binary-encounter-Bethe (BEB) theory on G0W0 levels//ωB97X-D3(BJ) run on gaseous TaO, name: tantalum monoxide (remark: not checked against measurements) finished: total electron-impact ionization cross section Q_ion(50 eV) = 7.42 Å², total electron-impact ionization cross section Q_ion(70 eV) = 7.51 Å², total electron-impact ionization cross section Q_ion(100 eV) = 7.13 Å², total electron-impact ionization cross section Q_ion(200 eV) = 5.59 Å², total electron-impact ionization cross section Q_ion(500 eV) = 3.29 Å², total electron-impact ionization cross section Q_ion(1000 eV) = 2.00 Å²
binary-encounter-Bethe (BEB) theory on G0W0 levels//ωB97X-D3(BJ) run on gaseous W(NMe2), name: (dimethylamido)tungsten (remark: not checked against measurements) finished: total electron-impact ionization cross section Q_ion(50 eV) = 16.3 Å², total electron-impact ionization cross section Q_ion(70 eV) = 16.4 Å², total electron-impact ionization cross section Q_ion(100 eV) = 15.5 Å², total electron-impact ionization cross section Q_ion(200 eV) = 11.9 Å², total electron-impact ionization cross section Q_ion(500 eV) = 6.83 Å², total electron-impact ionization cross section Q_ion(1000 eV) = 4.10 Å²
binary-encounter-Bethe (BEB) theory on G0W0 levels//ωB97X-D3(BJ) run on gaseous Ir(C2H4)2, name: bis(ethylene)iridium (remark: not checked against measurements) finished: total electron-impact ionization cross section Q_ion(50 eV) = 19.6 Å², total electron-impact ionization cross section Q_ion(70 eV) = 20.2 Å², total electron-impact ionization cross section Q_ion(100 eV) = 19.3 Å², total electron-impact ionization cross section Q_ion(200 eV) = 15.1 Å², total electron-impact ionization cross section Q_ion(500 eV) = 8.76 Å², total electron-impact ionization cross section Q_ion(1000 eV) = 5.29 Å²
binary-encounter-Bethe (BEB) theory on Hartree-Fock orbitals with an ωB97M-V threshold run on gaseous Sn(OH)(iPr-amd), name: (N,N'-diisopropylacetamidinato)(hydroxo)tin (remark: not checked against measurements) finished: total electron-impact ionization cross section Q_ion(50 eV) = 27.4 Å², total electron-impact ionization cross section Q_ion(70 eV) = 29.2 Å², total electron-impact ionization cross section Q_ion(100 eV) = 28.6 Å², total electron-impact ionization cross section Q_ion(200 eV) = 22.8 Å², total electron-impact ionization cross section Q_ion(500 eV) = 13.4 Å², total electron-impact ionization cross section Q_ion(1000 eV) = 8.14 Å²
binary-encounter-Bethe (BEB) theory on G0W0 levels//ωB97X-D3(BJ) run on gaseous NbO(OH), name: hydroxooxoniobium (remark: not checked against measurements) finished: total electron-impact ionization cross section Q_ion(50 eV) = 8.78 Å², total electron-impact ionization cross section Q_ion(70 eV) = 9.31 Å², total electron-impact ionization cross section Q_ion(100 eV) = 9.19 Å², total electron-impact ionization cross section Q_ion(200 eV) = 7.54 Å², total electron-impact ionization cross section Q_ion(500 eV) = 4.57 Å², total electron-impact ionization cross section Q_ion(1000 eV) = 2.81 Å²
binary-encounter-Bethe (BEB) theory on G0W0 levels//ωB97X-D3(BJ) run on gaseous Cu(dmap), name: (1-dimethylamino-2-propoxo)copper (remark: not checked against measurements) finished: total electron-impact ionization cross section Q_ion(50 eV) = 20.9 Å², total electron-impact ionization cross section Q_ion(70 eV) = 22.7 Å², total electron-impact ionization cross section Q_ion(100 eV) = 22.8 Å², total electron-impact ionization cross section Q_ion(200 eV) = 19.3 Å², total electron-impact ionization cross section Q_ion(500 eV) = 12.2 Å², total electron-impact ionization cross section Q_ion(1000 eV) = 7.68 Å²
binary-encounter-Bethe (BEB) theory on G0W0 levels//ωB97X-D3(BJ) run on gaseous Zr(SiMe3)(OMe)3, name: trimethoxo(trimethylsilyl)zirconium (remark: not checked against measurements) finished: total electron-impact ionization cross section Q_ion(50 eV) = 32.4 Å², total electron-impact ionization cross section Q_ion(70 eV) = 34.1 Å², total electron-impact ionization cross section Q_ion(100 eV) = 33.0 Å², total electron-impact ionization cross section Q_ion(200 eV) = 26.2 Å², total electron-impact ionization cross section Q_ion(500 eV) = 15.3 Å², total electron-impact ionization cross section Q_ion(1000 eV) = 9.29 Å²
binary-encounter-Bethe (BEB) theory on G0W0 levels//ωB97X-D3(BJ) run on gaseous MgCl(NEt2), name: chloro(diethylamido)magnesium (remark: not checked against measurements) finished: total electron-impact ionization cross section Q_ion(50 eV) = 19.8 Å², total electron-impact ionization cross section Q_ion(70 eV) = 20.6 Å², total electron-impact ionization cross section Q_ion(100 eV) = 19.7 Å², total electron-impact ionization cross section Q_ion(200 eV) = 15.3 Å², total electron-impact ionization cross section Q_ion(500 eV) = 8.78 Å², total electron-impact ionization cross section Q_ion(1000 eV) = 5.28 Å²
binary-encounter-Bethe (BEB) theory on G0W0 levels//ωB97X-D3(BJ) run on gaseous Nb(NtBu)(NEt2)2, name: (tert-butylimido)bis(diethylamido)niobium (remark: not checked against measurements) finished: total electron-impact ionization cross section Q_ion(50 eV) = 47.8 Å², total electron-impact ionization cross section Q_ion(70 eV) = 50.1 Å², total electron-impact ionization cross section Q_ion(100 eV) = 48.4 Å², total electron-impact ionization cross section Q_ion(200 eV) = 38.0 Å², total electron-impact ionization cross section Q_ion(500 eV) = 22.1 Å², total electron-impact ionization cross section Q_ion(1000 eV) = 13.3 Å²
binary-encounter-Bethe (BEB) theory on G0W0 levels//ωB97X-D3(BJ) run on gaseous Zn(dmae), name: (2-dimethylaminoethoxo)zinc (remark: not checked against measurements) finished: total electron-impact ionization cross section Q_ion(50 eV) = 16.8 Å², total electron-impact ionization cross section Q_ion(70 eV) = 18.2 Å², total electron-impact ionization cross section Q_ion(100 eV) = 18.1 Å², total electron-impact ionization cross section Q_ion(200 eV) = 15.2 Å², total electron-impact ionization cross section Q_ion(500 eV) = 9.53 Å², total electron-impact ionization cross section Q_ion(1000 eV) = 5.98 Å²
binary-encounter-Bethe (BEB) theory on G0W0 levels//ωB97X-D3(BJ) run on gaseous Hf(MeCp)Me, name: methyl(methylcyclopentadienyl)hafnium (remark: not checked against measurements; spin-contaminated) finished: total electron-impact ionization cross section Q_ion(50 eV) = 24.4 Å², total electron-impact ionization cross section Q_ion(70 eV) = 24.9 Å², total electron-impact ionization cross section Q_ion(100 eV) = 23.7 Å², total electron-impact ionization cross section Q_ion(200 eV) = 18.2 Å², total electron-impact ionization cross section Q_ion(500 eV) = 10.4 Å², total electron-impact ionization cross section Q_ion(1000 eV) = 6.28 Å²
binary-encounter-Bethe (BEB) theory on G0W0 levels//ωB97X-D3(BJ) run on gaseous BH(NMe3), name: hydrido(trimethylamine)boron (remark: not checked against measurements; a ground state's spin is unsure) finished: total electron-impact ionization cross section Q_ion(50 eV) = 14.3 Å², total electron-impact ionization cross section Q_ion(70 eV) = 14.8 Å², total electron-impact ionization cross section Q_ion(100 eV) = 14.2 Å², total electron-impact ionization cross section Q_ion(200 eV) = 11.0 Å², total electron-impact ionization cross section Q_ion(500 eV) = 6.31 Å², total electron-impact ionization cross section Q_ion(1000 eV) = 3.80 Å²